First-principles data

[r2SCAN+D3(BJ)] TiPtS3Se (P3m1, No. 156), Sb-for-S substitution (Sb(S)) (site 3 of 3), sublattice concentration 1/12: substitutional energy = 2.27 eV
[vdW-DF2] V2MoFe (Fm-3m, No. 225), Mn-for-Fe substitution (Mn(Fe)), sublattice concentration 1/8 (remark: doubtful: it includes the strain energy of another functional's geometry): substitutional energy = -0.24 eV
[hybrid DFT (HSE06)] Mg2Zn5O7 (Imm2), Cu substituting for Zn (site 1 of 3), 1 in 10 (remark: doubtful: it includes the strain energy of another functional's geometry): substitutional energy = 2.30 eV
[r2SCAN-L] ditantalum silicide (I4/mcm, No. 140), Cu-for-Si substitution (Cu(Si)), sublattice concentration 1/8 (remark: doubtful: it includes the strain energy of another functional's geometry): substitutional energy = 1.11 eV
[DFT (r2SCAN)] Sc7CBr12 (R3, No. 146), Se-for-Br substitution (Se(Br)) (site 3 of 4), sublattice concentration 1/24: substitutional energy = 0.54 eV
[MACE-MPA-0 (machine-learned potential)] Au5Ag (Cmmm, No. 65), Mg-for-Ag substitution (Mg(Ag)), sublattice concentration 1/6: substitutional energy = -1.47 eV
[r2SCAN+D3(BJ)] Cd5S3Se2 (C2, No. 5), Cu-for-Cd substitution (Cu(Cd)) (site 1 of 3), sublattice concentration 1/15: substitutional energy = 1.78 eV
[DFT (r2SCAN)] ScVAu4 (P4/mmm), Ag substituting for Au (next to 5 Au, 4 Sc and 1 V), 1 in 16: substitutional energy = 0.70 eV
[hybrid DFT (HSE06)] IrNi3Ge2 (Pmc2_1, No. 26), Ga-for-Ge substitution (Ga(Ge)) (next to 4 Ir and 5 Ni), sublattice concentration 1/8: substitutional energy = -0.06 eV
[SCAN+rVV10] H3Sn2PCO3Cl2 (P-1, No. 2), N-for-C substitution (N(C)), sublattice concentration 1/4 (remark: doubtful: it includes the strain energy of another functional's geometry): substitutional energy = 1.09 eV
[DFT (r2SCAN)] MgHg3Se4 (I-42m, No. 121), Ga-for-Hg substitution (Ga(Hg)) (site 1 of 2), sublattice concentration 1/12: substitutional energy = -0.37 eV
[DFT (PBEsol)] Ta6MnAl6 (R-3m, No. 166), W-for-Ta substitution (W(Ta)) (14-fold site), sublattice concentration 1/24 (remark: not the ground state): substitutional energy = 0.28 eV